Relaxed structures from a DFT study of Ti(CH3)Cl3 adsorbed on N/Ti-terminated TiN(100)

They can include metastable forms and reference structures, such as a clean host or a free molecule. Learned potentials proposed many of the starting structures, and made any amorphous part.

A slab (CCl3H3N48Ti49), relaxed in rev-vdW-DF2 with the first 48 atoms held:
104
Lattice="10.7848 0 0 -4.148 9.9552 0 0 0 25" pbc="T T F"
N 0.01 0 6
Ti 2.084 0.415 6
N 4.158 0.83 6
Ti 6.232 1.244 6
N 8.306 1.659 6
Ti -0.405 2.074 6
N 1.669 2.489 6
Ti 3.743 2.904 6
N 5.817 3.318 6
Ti 7.891 3.733 6
N -0.82 4.148 6
Ti 1.254 4.563 6
N 3.328 4.978 6
Ti 5.402 5.392 6
N 7.476 5.807 6
Ti -1.234 6.222 6
N 0.84 6.637 6
Ti 2.914 7.052 6
N 4.988 7.466 6
Ti 7.062 7.881 6
N -1.649 8.296 6
Ti 0.425 8.711 6
N 2.499 9.126 6
Ti 4.573 9.54 6
Ti 0.01 0 8.115
N 2.084 0.415 8.115
Ti 4.158 0.83 8.115
N 6.232 1.244 8.115
Ti 8.306 1.659 8.115
N -0.405 2.074 8.115
Ti 1.669 2.489 8.115
N 3.743 2.904 8.115
Ti 5.817 3.318 8.115
N 7.891 3.733 8.115
Ti -0.82 4.148 8.115
N 1.254 4.563 8.115
Ti 3.328 4.978 8.115
N 5.402 5.392 8.115
Ti 7.476 5.807 8.115
N -1.234 6.222 8.115
Ti 0.84 6.637 8.115
N 2.914 7.052 8.115
Ti 4.988 7.466 8.115
N 7.062 7.881 8.115
Ti -1.649 8.296 8.115
N 0.425 8.711 8.115
Ti 2.499 9.126 8.115
N 4.573 9.54 8.115
Ti 2.059 0.406 10.222
N 4.158 0.829 10.238
Ti 6.264 1.219 10.225
Ti -0.423 2.048 10.223
N 1.666 2.488 10.24
Ti 3.75 2.899 10.209
N 5.817 3.316 10.238
Ti 7.893 3.71 10.219
N -0.819 4.146 10.24
Ti 1.254 4.562 10.214
N 3.327 4.98 10.239
Ti 5.4 5.416 10.219
N 7.476 5.809 10.239
Ti -1.241 6.228 10.209
N 0.842 6.638 10.239
Ti 2.928 7.08 10.225
Ti 7.03 7.903 10.224
N -1.65 8.296 10.241
Ti 0.448 8.718 10.222
N 8.308 1.651 10.258
N 4.985 7.475 10.258
N 2.508 9.127 10.268
N -4.146 9.954 10.262
Ti 4.576 9.541 10.395
Ti 4.144 0.843 12.221
Ti 1.674 2.505 12.229
Ti 5.8 3.325 12.223
Ti -0.806 4.161 12.227
Ti 3.314 4.963 12.227
Ti 7.493 5.801 12.224
Ti 0.833 6.619 12.225
Ti -1.638 8.284 12.227
N 2.115 0.423 12.34
N 6.205 1.259 12.33
N -0.39 2.102 12.338
N 7.886 3.765 12.337
N 5.406 5.36 12.337
N 2.893 7.024 12.333
N 7.084 7.864 12.335
Ti 0.078 0.016 12.373
Ti 8.29 1.734 12.359
N 3.74 2.904 12.375
N 1.253 4.563 12.38
N -1.234 6.221 12.375
Ti 5 7.39 12.359
N 0.405 8.705 12.362
Ti 2.439 9.113 12.385
N 4.575 9.541 12.454
Ti 4.523 9.53 14.386
H 1.946 8.087 14.813
C 2.381 9.099 14.811
H 1.578 9.853 14.805
Cl 0.21 0.042 14.881
Cl 8.175 1.847 14.875
Cl 4.945 7.243 14.876
H 2.83 9.197 15.828
